Calculated properties

| Compound | Symmetry | Case | Method | Remark | Result |
|---|---|---|---|---|---|
| FeTeSe | Pmn2_1, No. 31 | - | r2SCAN+rVV10 | - | shear modulus 89 GPa; modulus of elasticity 212 GPa |
| CuLiTe | F-43m, No. 216 | temperature: 300 | Boltzmann equation in PET-MAD, on a structure that the potential relaxed and DFT didn't | - | MLIP-BTE average phonon linewidth normalized by frequency at 300 K 5.43 % |
| Ge3P4 | P-43m, No. 215 | carriers: holes, per-atom: 0.1 | r2SCAN | - | superconducting Tc at 0.1 holes/atom (r2SCAN) 3.7 K; r2SCAN superconducting transition temperature from anisotropic theory with 0.1 holes per atom 4.0 K; e-ph coupling parameter for 0.1 doped holes per atom using the r²SCAN functional 0.64; logarithmic average phonon frequency ω_log at 0.1 holes per atom in r2SCAN 13.7 meV |
| alpha-La2S3 | - | - | r2SCAN | - | r2SCAN electron-phonon coupling constant λ at a doping of 0.1 electrons per atom 0.45; logarithmic average phonon frequency ω_log at a doping of 0.1 electrons per atom in r2SCAN 15.8 meV; superconducting critical temperature Tc at an electron doping of 0.1 per atom (anisotropic theory, r2SCAN) 1.3 K; superconducting critical temperature Tc with 0.1 added electrons per atom in r2SCAN 1.2 K |
| PaTlO3 | Pm-3m, No. 221 | - | HSE06 | - | calculated minimum direct band gap 4.20 eV |
| Ta3Bi2Te5 | I-43m, No. 217 | temperature: 600, bands: hse06, carriers: holes, doping: 19 | perturbation theory (r2SCAN) | - | ε∞ used in AMSET 22.7 |
| Cu5Cs3O4 | C2/m, No. 12 | - | r2SCAN | - | density ρ 4.29 g/cc; formation energy ΔEcp relative to the most competing phases 54 meV per atom; energy of cohesion 3.64 eV/atom |
| CuPS | Pnma, No. 62 | (0 1 1)-oriented surface | r2SCAN | - | workfunction 5.29 eV |
| Pb2MgMoO6 | Fm-3m | - | r2SCAN+U | - | shear modulus 68 GPa; modulus of elasticity 178 GPa |
| OsReMoB6 | Ama2, No. 40 | element: B | r2SCAN, with a core hole | - | mean B 1s BE (with core hole) 187.53 eV; maximum B 1s BE difference between sites 0.25 eV |
| CuOs8Mn | P-3m1, No. 164 | - | r2SCAN | - | magnetization M 0.00 μB/atom |
| WZr2ZnO8 | P-1, No. 2 | (1 0 1)-oriented surface | r2SCAN | - | E_surf 0.90 J m-2 |
| WSbI | P6_3mc, No. 186 | (10-12)-oriented surface | r2SCAN+rVV10 | may be polar | E_surf 0.35 J m-2 |
| CaMgSi | Pnma | - | Meep, on r2SCAN with the gap of HSE06 | - | extinction ratio of the wire grid at 365 nm 34.0 dB; wire-grid transmission for the passed polarisation at 365 nm 67 % |
| CdRh4Y | P6_3mc, No. 186 | - | r2SCAN | - | E_f -0.50 eV/atom |
| GaPt7 | Fm-3m, No. 225 | - | r2SCAN | - | ω_log (r2SCAN) 8.6 meV; clean-limit London penetration depth (r2SCAN) 47 nm; ξ0 (clean limit, r2SCAN) 205 nm; Fermi-surface variation of the superconducting energy gap Δ calculated with r2SCAN 72 %; r2SCAN-calculated λ × mean-squared phonon energy 75 meV²; clean-limit depairing current density 23 MA/cm² |
| InRbAs4 | C2, No. 5 | temperature: 600, bands: hse06, carriers: electrons, doping: 19 | phonons at Γ and the response to a field (r2SCAN+rVV10) | - | AMSET input static dielectric constant ε0 11.0; effective polar-optical-phonon (POP) energy 12 meV |
| ordered Cd0.375Zn0.625Br2 | P2/m, No. 10 | - | r2SCAN+rVV10 | - | magnetization M 0.00 μB/atom |
| Au2ZnO2 | I4/mmm, No. 139 | - | r2SCAN | - | V/N 20.4 Å³/atom |
| ordered K1.5Li0.5BeF4 | P-3m1, No. 164 | - | r2SCAN | - | magnetization M 0.00 μB/atom |
| InIr6TaB | F-43m, No. 216 | - | r2SCAN | - | shear modulus 151 GPa; modulus of elasticity 390 GPa |
| Pd3CuO4 | P2/m, No. 10 | - | r2SCAN+U | - | magnetization M 0.00 μB/atom |
| InZnCsTe3 | P4_12_12, No. 92 | temperature: 300 | Boltzmann equation in PET-MAD, on a structure that the potential relaxed and DFT didn't | - | Tr(κL)/3 at 300 K (BTE, ML interatomic potential) 0.85 W/mK; BTE-calculated κ_latt in the direction of easiest heat flow at 300 K (ML interatomic potential) 1.20 W/mK; smallest eigenvalue of κ_lat (ML potential, phonon BTE, T = 300 K) 0.67 W/mK; lattice thermal conductivity anisotropy ratio κ_max/κ_min at 300 K (BTE, machine-learned potential) 1.80; average isotopically pure lattice thermal conductivity at 300 K (BTE, machine-learning potential) 0.85 W/mK; MLIP-BTE average phonon linewidth normalized by frequency at 300 K 1.82 % |
| Re2WZrN6 | Ama2, No. 40 | - | r2SCAN | - | E_f -0.76 eV/atom |